PET-OMAD-S (machine-learned potential) predicts that S substituting for B in AlB2-type VB2 (P6/mmm) (1 in 16) has a substitution energy of 4.79 eV.